Simulation summary

According to r²SCAN, TaW4Cr4 (space group I4/mmm, tetragonal) has a cell length a of 9.151 Å, a lattice parameter c of 3.054 Å, a crystal density of 14.60 g/cm3, a mean NN distance of 2.599 Å, a smallest first-neighbour distance of tantalum of 2.681 Å and a maximum first-shell bond length around tantalum of 3.054 Å. According to HSE06, Hf3ZrNi4Ga2Sb2 (space group C2) has a calculated band-gap energy of 0.64 eV. At the HSE06+D3 level, ScSiSe3 (space group R-3, rhombohedral) (+1.5% biaxial strain in the (0001) plane) shows a mean atomic volume of 25.4 Å³ per atom. At the PBEsol level, Zr4In2AlGa (space group Cmmm, orthorhombic) (-2% biaxial strain in the (001) plane) shows an average in-plane stress (tensile positive) of -4.017 GPa. According to rSCAN, Ca2Al3Ga5 (space group Amm2, orthorhombic) has an electronic DOS in a window of about ±0.2 eV centered on the Fermi energy of 0.217 states/eV per atom. At the optPBE-vdW level, Mn2Al (space group I4/mmm, tetragonal) (-1% biaxial strain in the (110) plane) shows a mean atomic volume of 11.5 Å³ per atom. According to PBEsol, Ba6MoWO12 (space group R-3, rhombohedral) (-2% biaxial strain in the (10-10) plane) has an average in-plane stress (tensile positive) of -2.391 GPa. According to LDA, CoAgBi6 (space group R-3, rhombohedral) has an electronic DOS in a window of about ±0.2 eV centered on the Fermi energy of 0.675 states/eV per atom, an elastic constant C11 of 75.22 GPa, an elastic constant C12 of 76.87 GPa, an elastic constant C13 of 51.38 GPa, an elastic constant C33 of 70.45 GPa and an elastic constant C44 of 23.49 GPa. According to MACE-MPA-0 (machine-learned potential), Lu2NiIrAl4 (space group Amm2, orthorhombic) (-1.5% biaxial strain in the (010) plane) has a mean atomic volume of 17.3 Å³ per atom. At the r²SCAN level, CaGeS2O8 (space group R-3m, rhombohedral) shows a mean atomic volume of 12.1 Å³ per atom. At the PBEsol level, Cd2Mg4Se3S3 (space group P1, triclinic) shows an effective mass of electrons of 0.19 m_e. According to MACE-MPA-0 (machine-learned potential), Ti2Nb3CrN6 (space group P3m1, trigonal) has a compression modulus of 281 GPa. At the HSE06 level, PbCdSe2 (space group Pmc21, orthorhombic) shows a calculated lowest direct bandgap of 2.447 eV and a median ħω of optical transitions of 5.125 eV. At the r²SCAN level, Mn2Hg2SeTe3 (space group Cm, monoclinic) shows a crystal density of 6.269 g/cm3, a mean NN distance of 2.695 Å, a cell length a of 7.833 Å, a length of lattice vector b of 4.523 Å, a lattice parameter c of 14.78 Å and a β (conventional cell) of 100.2 deg. At the HSE06 level, WTe3 (space group Cmcm, orthorhombic) (+3.6% shear strain between [001] and [100]) shows an electronic DOS in a window of about ±0.2 eV centered on the Fermi energy of 0.249 states/eV per atom. According to HSE06, Mg3La3NiPd2 (space group P-62m, hexagonal) (+1% biaxial strain in the (10-10) plane) has a calculated band-gap energy of 0.00 eV.